DFT results

Formula & Symmetry & Case & Method & Remark & Result & experimental value \\
\hline
Ti-Nb-Ga compound TiNb$_{3}$Ga$_{4}$ & Pmm2, no. 25 & +3% biaxial strain in the (001) plane, other dimensions held & HSE06 & - & theoretical energy band gap 0.00 eV & - \\
GeMn$_{2}$F$_{6}$ & P$\bar{3}$1m, no. 162 & - & PBEsol+U & - & magnetization M 1.11 μB/atom & - \\
Ta-Ir compound TaIr$_{2}$ & Fd$\bar{3}$m, no. 227 & on the lattice of TaCo2 & HSE06 & - & Hill-averaged Poisson ratio 0.331; longitudinal wave velocity of the polycrystalline aggregate 6.342 km s⁻¹; speed of sound (shear waves, polycrystal) 3.188 km s⁻¹; Debye temperature from elastic wave velocities 446.5 K & - \\
Hf$_{3}$S$_{3}$Se$_{2}$Te & Cm, no. 8 & - & HSE06+D3(BJ) & - & theoretical direct band gap 0.676 eV & - \\
Na$_{2}$YSbO$_{4}$ & P2/m, no. 10 & - & r²SCAN & - & effective mass of electrons 0.47 m0 & - \\
K$_{2}$HgSiTe$_{4}$ & P4$_{2}$/mcm, no. 132 & P-42m order with 0% unlike pairs & SevenNet-0 (machine-learned potential) & - & isotropic shear modulus μ (Hill approximation) 7.50 GPa; aggregate Young's modulus Y (VRH) 19.49 GPa; highest zone-center phonon frequency of the computed cell 342.2 cm⁻¹; total energy with respect to the I$\bar{4}$2m-ordered phase 58.55 meV atom⁻¹; Hill-averaged Poisson ratio 0.299; longitudinal wave velocity of the polycrystalline aggregate 2.280 km s⁻¹ & - \\
PrMo$_{2}$Si$_{2}$C & P4/mmm, no. 123 & - & r²SCAN & - & reflectance R at λ = 589 nm 52.46 %; 589 nm refractive index 3.140; k at 589 nm 3.046; 193 nm refractive index 1.849; k at 193 nm 2.261 & - \\
YGe & P63/mmc & started as NiAs type & PET-OMAD-S (machine-learned potential) & - & total energy with respect to the Cmcm structure 399.2 meV atom⁻¹ & - \\
Li$_{3}$MoO$_{3}$H$_{3}$ & R3, no. 146 & - & PBEsol & - & theoretical direct band gap 2.873 eV & - \\
rhodium palladium silicide Rh$_{4}$PdSi$_{2}$ & R$\bar{3}$m, no. 166 & - & AM05 & doubtful: it includes the strain energy of another functional's geometry & formation energy from the elements -0.52 eV per atom & - \\
Sc-Ti-Cd compound Sc$_{4}$TiCd$_{5}$ & P4/mmm, no. 123 & -1% biaxial strain in the (110) plane & PET-OMat-S (machine-learned potential) & - & strain energy E$_{s}$ 2.084 meV atom⁻¹; avg. in-plane stress (+ = tension) -1.571 GPa & - \\
hafnium titanium carbide HfTi$_{2}$C$_{4}$ & Immm, no. 71 & - & PBEsol & - & formation energy from the elements -0.20 eV per atom & - \\
V-Ir compound V$_{2}$Ir & I4/mmm, no. 139 & - & PBEsol & - & volume per atom 13.2 Å^3/atom & - \\
FeB4 & Pnnm & - & r²SCAN & - & largest Fe–ligand distance in the first coordination shell 2.241 Å & - \\
HfZrVTe6 & Cm & - & BEEF-vdW & doubtful: it includes the strain energy of another functional's geometry & formation energy from the elements -0.62 eV per atom & - \\
Ti-Ru compound TiRu$_{3}$ & I4/mmm, no. 139 & - & r²SCAN & - & volume per atom 14.0 Å^3/atom & - \\
hafnium zirconium oxide HfZrO$_{4}$ & P$\bar{4}$m2, no. 115 & - & PBEsol & doubtful & m$_{h}$* (harmonic average over directions) 1.682 m0 & - \\
lithium oxide Li$_{2}$O & Fm$\bar{3}$m, no. 225 & - & PBEsol & - & unit cell dimension a 4.577 Å; ρ 2.070 g cm⁻³; average distance from each atom to its closest neighbor 1.982 Å & a = 4.628 Å (antifluorite), density 2.013 g/cm³ (given as specific gravity) \\
BiAs$_{7}$O$_{12}$ & P1, no. 1 & - & r²SCAN+D3(BJ) & - & effective mass of electrons 1.32 m0 & - \\
MgCd3Se2Te2 & P3m1 & - & PET-MAD-S 1.6+D3(BJ) (machine-learned potential) & - & C$_{44}$ 8.50 GPa; Hill-averaged Poisson ratio 0.376; longitudinal wave velocity of the polycrystalline aggregate 3.350 km s⁻¹; speed of sound (shear waves, polycrystal) 1.494 km s⁻¹; Debye temperature from elastic wave velocities 159.8 K & - \\
orthorhombic Cu$_{4}$PbCdO$_{6}$ & Pmm2, no. 25 & - & PBEsol & - & volume per atom 12.7 Å^3/atom & - \\
gallium lutetium oxide GaLuO$_{3}$ & R3m, no. 160 & - & MACE-MPA-0 (machine-learned potential) & without LO-TO splitting & highest-frequency Γ mode without LO–TO splitting 678 cm⁻¹ & - \\
indium lead zinc chloride In$_{2}$PbZnCl$_{6}$ & R$\bar{3}$, no. 148 & on the lattice of In2PbMnCl6 & r²SCAN & doubtful & theoretical energy band gap 2.88 eV & - \\
iron aluminum germanide FeAlGe & I4mm, no. 107 & - & HSE06 & - & bulk modulus B$_{0}$ 140 GPa & - \\
MoCu3S4 & P-43m & on the lattice of MoCu3Se4 & PBEsol & - & magnetization M 0.12 μB/atom & - \\
ZrTiCo2 & Fm-3m & -2.4% biaxial strain in the (111) plane & r²SCAN & - & unit cell dimension a 6.161 Å; ρ 7.308 g cm⁻³; average distance from each atom to its closest neighbor 2.634 Å; shortest bond length from Zr to its first coordination sphere 2.650 Å; largest Zr–ligand distance in the first coordination shell 2.721 Å; lattice strain Δd/d$_{0}$ of the (111) planes 2.325 % & - \\
scandium sodium silver telluride Sc$_{2}$NaAgTe$_{4}$ & Ima2, no. 46 & - & PBEsol & - & m$_{h}$* (harmonic average over directions) 0.387 m0 & - \\
barium lanthanum yttrium oxide Ba$_{8}$LaYO$_{10}$ & P4, no. 75 & - & PBEsol & - & volume per atom 19.6 Å^3/atom & - \\
plutonium silicide PuSi$_{3}$ & P4/mmm, no. 123 & - & SevenNet-0 (machine-learned potential) & - & bulk modulus B$_{0}$ 182 GPa & - \\
InGeP & Cm, no. 8 & - & PBEsol & - & DOS within ~0.2 eV of E$_{F}$ 0.377 states/eV per atom & - \\
Ag4SiGeS6 & P1 & +2% uniaxial strain along [100] & PBEsol & - & m$_{h}$* (harmonic average over directions) 0.404 m0; strain energy E$_{s}$ 1.325 meV atom⁻¹; longitudinal stress in uniaxial tension (+) or compression (−) 1.058 GPa & - \\
Sn$_{2}$S$_{3}$Se & P$\bar{1}$, no. 2 & -3.6% biaxial strain in the (001) plane, other dimensions held & rev-vdW-DF2 & doubtful: the gap is so narrow that the bands may be inverted & effective mass of electrons 0.32 m0 & - \\